Simulation summary

slab model of the orthorhombic Pca21 ZrO2 (110) surface (free-standing, 8 cation layers), polar direction c, surface excess of 3 O per 37 Å² on each side, as peroxo species / one-shot HSE06 on r2SCAN+rVV10 orbitals and geometries (remark: this method missed its lab check; the k-mesh can miss a band edge) / mean bulk-based ionization potential (IP) of the top and bottom surfaces 8.83 eV
slab model of the orthorhombic Pbcn Hf0.5Zr0.5O2 (101) surface (free-standing, 5 cation layers), indices defined for lattice constants 4.9, 5.7, 5.2 Å, hafnium and zirconium occupying alternate planes, nothing adsorbed / one-shot HSE06 on r2SCAN+rVV10 orbitals and geometries (remark: not checked against measurements; it may have no barrier to the lower form; only metastable; the k-mesh can miss a band edge) / ionisation energy on the higher-vacuum-level side 7.43 eV / surface ionization potential on the side where the vacuum level lies lower 7.06 eV / χ (face with higher E_vac) 2.02 eV / electron affinity of the surface with the lower vacuum level 1.65 eV / calculated band gap E_g (counting any surface states) 5.41 eV
a free-standing (011) film of 8 cation layers cut from polar orthorhombic (Pca21) HfO2, polar axis c, with 1 H2O taken up on each face per 37 Å² cell / one-shot HSE06 on r2SCAN+rVV10 orbitals and geometries (remark: not checked against measurements; sensitive to the arrangement of H; the k-mesh can miss a band edge) / ionisation energy of the positively polarised face 5.76 eV / IP on the negative side of the polarization 8.15 eV / electron affinity of the positive polar surface 1.39 eV / χ (P⁻ surface) 3.79 eV / calculated band gap E_g (counting any surface states) 4.37 eV